formula	system	method	remark	average nearest-neighbour bond length in cation plane 7 starting from the polarisation's positive face [Å]	average nearest-neighbour bond length in cation plane 8 starting from the polarisation's positive face [Å]	average nearest-neighbour bond length in cation plane 9 starting from the polarisation's positive face [Å]	average nearest-neighbour bond length in cation plane 10 starting from the polarisation's positive face [Å]
a free-standing (111) film of 10 cation layers cut from polar orthorhombic (Pca21) Hf0.5Zr0.5O2	polar axis c, Hf and Zr in alternate planes, with 4 H2O taken up on each face and 1 × (H⁺ taken off on the positive face and H⁺ added on the negative face) per 45 Å² cell	r2SCAN+rVV10	not checked against measurements	2.140	2.140	2.139	2.141